First-principles data

We ran r²SCAN on r²SCAN+rVV10 geometries on a surface O atom (bonded to H and Si, and to Hf of the adsorbate; level with the adsorbate-free surface's top heavy atom) beside the adsorbed product of the step O-HfCl3* + tBuOH → O-HfCl2(OtBu)* + HCl (earlier: HfCl4 binds at O-H and loses Cl as HCl) on OH-terminated α-cristobalite SiO2(101) bearing 4.9 single Si–OH groups per square nanometer (coverage 0.61 per nm²) (remark: the product may have lower forms) and found that its atoms-in-molecules (AIM) charge on O in the ground state is -1.47 e and its Bader charge on O in the core-hole state, including the charge of the hole is -0.90 e.

We ran r²SCAN on r²SCAN+rVV10 geometries on a surface O atom (bonded to 3 Hf, and to Hf of the adsorbate; 1.1 Å below the adsorbate-free surface's top heavy atom) beside the adsorbed product of the step O-HfBr3* + H2O → O-HfBr2(OH)* + HBr (earlier: HfBr4 binds at O-H and loses Br as HBr) on hydroxylated m-HfO2(-111) slab with 2.3 singly coordinated and 2.3 bridge-bonded OH groups per nm² of surface (coverage 0.76 per nm²) (remark: the product may have lower forms) and found that its atoms-in-molecules (AIM) charge on O in the ground state is -1.35 e and its Bader charge on O in the core-hole state, including the charge of the hole is -0.83 e.